Computed values

We ran r²SCAN+rVV10 on MoTeS4 (space group P2/m) (remark: doubtful: the cell and its end members may not have kept one structure) and found that its energy of mixing from TeS2 and MoS2 in the R-3m structure is 27.60 meV/atom.